[r2SCAN+U] Ba3CrSb2O9 (P-3m1): B0 = 151 GPa
[r2SCAN+U] Sr4FeMoO8 (C2/m): elastic constant C44 = 66.3 GPa, elastic constant C55 = 86.4 GPa, elastic constant C66 = 66.5 GPa, elastic constant C15 = 3.1 GPa, elastic constant C25 = -3.0 GPa, elastic constant C35 = 3.8 GPa
[r2SCAN] Y3ScCSb2 (Immm): elastic constant C44 = 23.3 GPa, elastic constant C55 = 28.6 GPa, elastic constant C66 = 59.7 GPa
[r2SCAN] NiRh4Ga5 (P4/mmm): Bader partial charge averaged over Ni sites = -0.31 e, Bader partial charge averaged over Rh sites = -0.67 e, Bader partial charge averaged over Ga sites = 0.60 e
[r2SCAN] CeCu2Al5 (Immm): formation enthalpy = -0.40 eV per atom
[r2SCAN] CuBeGaSe3 (Cm): me* along b = 0.15 m₀, effective electron mass at 30° to the a direction = 0.18 m₀, conduction-band effective mass at 30° from the normal to the (001) plane = 0.23 m₀
[r2SCAN] NbPd4 (I4/m): elastic constant C16 = -26.5 GPa
[r2SCAN] Cs4(HSeO4)2(H3AsO4)(SeO4) (P21): average Bader volume of Cs = 36.7 Å3, average Bader volume of H = 1.4 Å3, average Bader volume of As = 8.3 Å3, average Bader volume of Se = 8.9 Å3, average Bader volume of O = 18.7 Å3
[r2SCAN] TaNi6Ga (P-6m2): mean imaginary part of the interband dielectric function from 800 to 2500 nm = 50
[r2SCAN] La2Mn3CuGe4 (P-4m2) (remark: metallic, and in good metals electrons carry most of the heat): ratio of bulk to shear moduli (K/G) = 1.52, longitudinal wave velocity = 4.80 km/s, shear wave velocity = 2.85 km/s, average speed of sound = 3.15 km/s, ΘD = 350 K, minimal lattice thermal conductivity (k_min) = 0.81 W/mK
[r2SCAN] Hf3RhGe3 (C2/m): minimum Rh–Ge interatomic distance = 2.40 Å, NN Ge–Ge separation = 2.45 Å, minimum Hf–Ge interatomic distance = 2.72 Å
[r2SCAN] Ga5Al (P21/m): imaginary part of the interband dielectric function at 3 eV = 12, imaginary part of the interband dielectric function at 5 eV = 1.7
[r2SCAN] BaCaAu4 (P6/mmm): bare intraband plasma frequency ħω_p = 4.54 eV, minimum unscreened ħω_p over polarizations = 3.09 eV, lowest bulk plasmon energy = 7.65 eV, plasmonic quality factor −ε1/ε2 at 633 nm = 0.08, fraction of incident sunlight absorbed by an opaque specimen = 47 %, visible light transmittance of a 10 nm film = 39 %
[r2SCAN+SOC] dibarium titanate (I4/mmm): valence-band spin splitting Δv = 0.00 meV, spin-splitting parameter α of the valence band = 0.00 eV Å, spin splitting ΔCB = 0.00 meV, coefficient α of the linear-in-k spin splitting in the conduction band = 0.00 eV Å
[r2SCAN] Ti3TaCo2 (P4/mmm): position of the reflectivity dip = 530 nm, reflectance at the dip minimum = 51 %
[r2SCAN+rVV10] Rb3LaPu2Se6 (C2/m): formation enthalpy = -1.91 eV per atom
[r2SCAN] LaIrAsF (P4/nmm): g(EF) = 0.14 per eV per atom
[r2SCAN] Y4IrIn3 (P4/mmm): elastic constant C11 = 94.8 GPa, elastic constant C12 = 60.0 GPa, elastic constant C13 = 61.4 GPa, elastic constant C33 = 87.2 GPa, elastic constant C44 = 48.8 GPa, elastic constant C66 = 42.8 GPa
[r2SCAN] Pt6Cu5Si (Cmmm): elastic constant C44 = 98.3 GPa, elastic constant C55 = 98.8 GPa, elastic constant C66 = 86.0 GPa
[r2SCAN] ScHfFeIr (F-43m): maximum integrated spin magnetization within an atomic sphere = 1.30 μ_B
[r2SCAN+rVV10] Tl9ThTe6 (I4/m): Bader partial charge averaged over Tl sites = 0.36 e, Bader partial charge averaged over Th sites = 1.96 e, Bader partial charge averaged over Te sites = -0.86 e
[r2SCAN] Na2In2RhO6 (C2/m): average volume per atom = 13.0 Å³/atom
[r2SCAN] Sr3AgAu3 (C2/m): Drude plasma frequency = 3.20 eV, root-mean-square Fermi velocity = 4.60 ×10⁵ m/s, ρλ = 25.2 ×10⁻¹⁶ Ω m², minimum plasma energy ħω_p = 2.77 eV, maximum Drude plasma frequency = 3.70 eV, ρλ product along the best axis = 21.8 ×10⁻¹⁶ Ω m²
[r2SCAN] CeCuPb (P63/mmc): density of states at the Fermi energy including spin-orbit interaction = 0.15 per eV per atom